We ran r2SCAN meta-GGA on KZn2BSe3Cl2 (space group No. 155) and found that its effective mass of electrons is 1.51 m_0. When Cs2HfCl4Br2 (space group No. 139) is calculated with TM (remark: doubtful), the effective mass of electrons is 1.64 m_0. We ran GGA-PBEsol on Cd3Pb2STe4 (space group No. 160) and found that its effective mass of electrons is 0.48 m_0. When MgHgZnSe3 (space group No. 8) is calculated with r2SCAN meta-GGA, the effective mass of electrons is 0.12 m_0. When MgCd3SeS3 (space group No. 38) is calculated with DFT-LDA, the effective mass of electrons is 0.13 m_0. We ran WC on Ba2SrCdS4 (space group No. 65) and found that its effective mass of electrons is 0.21 m_0. When SrSnP2O8 (space group No. 12) is calculated with r2SCAN+D3(BJ)-ATM, the effective mass of electrons is 0.63 m_0. When In4AlP5 (space group I-4m2) is calculated with DFT-LDA, the effective mass of electrons is 0.08 m_0. When Ba4As5P7 (space group P1) is calculated with TASK (remark: doubtful), the effective mass of electrons is 0.71 m_0. When Na2Mg2PSb (space group No. 99) is calculated with BLYP, the effective mass of electrons is 0.17 m_0. We ran AK13 on In3Ga4P4As3 (space group No. 160) and found that its effective mass of electrons is 0.13 m_0. When CsRbS (space group R-3m) is calculated with TASK, the effective mass of electrons is 0.42 m_0. When Ga5PAs4 (space group Imm2) is calculated with HISS+SOC, the effective mass of electrons is 0.09 m_0. We ran GGA-PBEsol on HgCdZn2Se4 (space group No. 25) (remark: doubtful: the gap is so narrow that the bands may be inverted) and found that its effective mass of electrons is 0.03 m_0. When Y2PdZnO6 (space group No. 148) is calculated with PBEsol+SOC, the effective mass of electrons is 2.61 m_0. When La2GeCN4F2 (space group No. 12) is calculated with HSE06 hybrid DFT, the effective mass of electrons is 0.76 m_0. We ran r2SCAN meta-GGA on Ba2AgCuTe2F2 (space group No. 115) and found that its effective mass of electrons is 0.34 m_0. We ran optB88-vdW on Cs2KRbAu2P2 (space group No. 6) and found that its effective mass of electrons is 0.39 m_0. We ran N12-SX on Pb2Hg2Se3Te (space group P3m1) and found that its effective mass of electrons is 0.15 m_0. When Tl2CdZnF6 (space group No. 225) is calculated with HLE17, the effective mass of electrons is 0.73 m_0. When FrScO2 (space group No. 194) is calculated with GGA-PBEsol, the effective mass of electrons is 0.39 m_0. When KLiS (space group No. 129) is calculated with GLLB-SC, the effective mass of electrons is 0.41 m_0. We ran r2SCAN+D3(BJ) on SnSiSSe3 (space group No. 156) and found that its effective mass of electrons is 0.36 m_0. When AgAuN4Te2 (space group P-1) is calculated with rVV10, the effective mass of electrons is 0.82 m_0.